Q: What does a dielectric-dependent hybrid + spin-orbit coupling give for the KTa0.5Nb0.5O3/Sr0.5Pb0.5TiO3 heterojunction on KTa0.5Nb0.5O3(001)?
A: The hole barrier from KTa0.5Nb0.5O3 into Sr0.5Pb0.5TiO3 is -0.947 eV, the calculated Eg(KTa0.5Nb0.5O3) is 3.288 eV and the calculated Eg(Sr0.5Pb0.5TiO3) is 2.620 eV.

Task: estimate the r2SCAN result for the Mo2N/c-BN(001) interface.
Answer: interfacial energy 3.07 J/m2

Q: What does HSE06 + spin-orbit coupling give for the InAs0.375Sb0.625/In0.4375Ga0.5625Sb heterojunction on In0.4375Ga0.5625Sb(001) (remark: a layer has next to no gap)?
A: The electron barrier from InAs0.375Sb0.625 into In0.4375Ga0.5625Sb is 0.342 eV, the hole barrier from InAs0.375Sb0.625 into In0.4375Ga0.5625Sb is -0.083 eV, the calculated Eg(InAs0.375Sb0.625) is -0.023 eV and the calculated Eg(In0.4375Ga0.5625Sb) is 0.236 eV.

Q: What does HSE06 + spin-orbit coupling give for the InP/Cd0.4375Mg0.5625Se heterojunction on InP(110) (remark: this method failed a lab check: barrier for electrons)?
A: The electron barrier from InP into Cd0.4375Mg0.5625Se is 0.257 eV.

Q: What does r2SCAN+rVV10 give for YOF(0001) (R-3m) with a Cu3PSe4(010) (Pmn21) overlayer?
A: The ideal work of separation is 0.35 J/m2, the shortest interatomic distance across the interface is 3.05 Å and the interface dipole (ID) is -0.23 eV.

Task: estimate the r2SCAN+rVV10 result for InSb(110) (F-43m) with a RuO2(110) (P42/mnm) overlayer.
Answer: shortest interatomic distance across the interface 2.13 Å and interface dipole (ID) 0.66 eV

Q: What does HSE06 with r2SCAN's spin-orbit shift give for a PdS2/PtS2 van der Waals heterostructure?
A: The calculated Eg(PtS2) is 2.621 eV and the calculated Eg(PdS2) is 2.214 eV.

Task: estimate the r2SCAN result for the Ti3Ir/InAlAs2(001) interface.
Answer: interfacial energy -0.25 J/m2

Task: estimate the r2SCAN with HSE06 band edges result for LaZn on InAlAs2(110) (remark: this method failed its lab check).
Answer: electron barrier height 0.33 eV and hole barrier height 1.03 eV

Task: estimate the r2SCAN+rVV10 result for Mo(110) on C(111) (diamond structure).
Answer: interface spacing 2.02 Å

Task: estimate the r2SCAN result for S substituting for Si at the C54-TiSi2(010)/Si(001) interface (0.67×10¹⁴ atoms/cm²) (remark: an idealized interface; this method failed its lab check).
Answer: change in the conduction-band Schottky barrier with dopant segregation (doped − undoped) -0.01 eV

Q: What does r2SCAN give for the Mo2N/GaP(001) interface?
A: The interfacial energy is 1.26 J/m2.

Q: What does r2SCAN with HSE06 band edges give for the NbO/InAs(001) interface (remark: this method failed its lab check)?
A: The electron barrier height is -0.37 eV and the hole barrier height is 0.62 eV.

Q: What does HSE06 with r2SCAN's spin-orbit shift give for a WSi2N4/GeSe van der Waals heterostructure?
A: The calculated Eg(GeSe) is 1.819 eV and the calculated Eg(WSi2N4) is 2.730 eV.

Task: estimate the r2SCAN+rVV10 result for V3S(110) (I-42m) with a TiN(100) (Fm-3m) overlayer.
Answer: ideal work of separation 2.08 J/m2, shortest interatomic distance across the interface 1.98 Å and ΔΦ (TiN relative to V3S) -0.73 eV

Task: estimate the r2SCAN result for Pd(001)/GaN(0001) interface with C on the N site (0.71×10¹⁴ atoms/cm²) (remark: an idealized interface; this method failed its lab check on Si and Ge).
Answer: change in the conduction-band Schottky barrier with dopant segregation (doped − undoped) -0.01 eV

Q: What does r2SCAN+rVV10 give for I4/mmm Ba2HfS4(001) on Fm-3m PbS(100)?
A: The ideal work of separation is 0.49 J/m2, the shortest interatomic distance across the interface is 2.79 Å and the interface dipole (ID) is -0.78 eV.

Task: estimate the r2SCAN+rVV10 with HSE06 band edges result for a MgF2(100) (P42/mnm)/InS(010) (Pnnm) stack.
Answer: hole barrier from MgF2 into InS -4.92 eV and electron barrier from InS into MgF2 2.83 eV

Q: What does r2SCAN give for crystalline Re on amorphous HfO2 with 2 O/nm² between them (remark: a learned potential made the glass)?
A: The separated-electrode WF is 5.151 eV and the work per unit area to separate the interface without relaxation is 1.901 J/m2.

Task: estimate the r2SCAN+rVV10 with HSE06 band edges result for P2/c InNbO4(010) on P-3m1 CaCd2Sb2(0001).
Answer: hole barrier from InNbO4 into CaCd2Sb2 -3.25 eV and electron barrier from CaCd2Sb2 into InNbO4 1.04 eV

Task: estimate the r2SCAN+rVV10 with dielectric-dependent hybrid r2SCAN band edges result for an AlGaAs2(112) (P-4m2) [zincblende (110)]/SiGe(110) (F-43m) stack, fit 2 (remark: not checked against measurements).
Answer: hole barrier from AlGaAs2 into SiGe -0.70 eV and electron barrier from SiGe into AlGaAs2 0.14 eV

Task: estimate the r2SCAN+rVV10 result for Sc2O2S(0001) (P63/mmc) with a NbP(101) (I41md) overlayer (remark: this method failed a lab check: work of separation).
Answer: ideal work of separation 1.14 J/m2

Task: estimate the r2SCAN result for the TiRe/Si(001) interface.
Answer: interfacial energy 0.38 J/m2

Task: estimate the r2SCAN+rVV10 result for P6422 TaSi2(0001) on P-4m2 AlInAs2(100) [zincblende (110)] (remark: this method failed a lab check: work of separation).
Answer: ideal work of separation 1.57 J/m2